DFT results

r²SCAN run on Mo2CH in P4/mmm, #123 finished: magnetic moment = 0.00 μ_B/atom
r2SCAN+D4 run on HgCN2 (mercury(II) cyanamide) in P21/c, #14 finished: magnetic moment = 0.00 μ_B/atom
r²SCAN run on LaPdCd2 in Cmcm finished: magnetic moment = 0.00 μ_B/atom
optB86b-vdW run on Li4AgI (lithium silver iodide) in R-3m, #166 finished: magnetic moment = 0.00 μ_B/atom
GGA-PBE run on MgAg5 in P-3m1 finished: magnetic moment = 0.00 μ_B/atom
r²SCAN run on SrCa2Mg6N6 (strontium calcium magnesium nitride) in P-31m, #162 finished: magnetic moment = 0.00 μ_B/atom
HSE06+D3 run on HgBr (mercurous bromide) in I4/mmm, #139 finished: magnetic moment = 0.00 μ_B/atom
r2SCAN+rVV10 run on cubic antiperovskite lithium oxybromide finished: magnetic moment = 0.00 μ_B/atom